We ran PBEsol+D3(BJ) on K3Cu3P2 in R-3m and found that its computed smallest direct gap is 1.267 eV.
We ran LDA on Ga3AlAs3N in Pmm2 (remark: doubtful: it includes the strain energy of another functional's geometry) and found that its ΔHf is -0.38 eV/atom.
We ran LDA on MgBeGe2As4 in I-4 and found that its computed smallest direct gap is 0.610 eV.
When In₂Ga₂N₃As in No. 25 is calculated with PET-OMAD-S (machine-learned potential), the lowest q = 0 optical phonon frequency ν_opt (minus sign if imaginary) is 60.91 cm-1.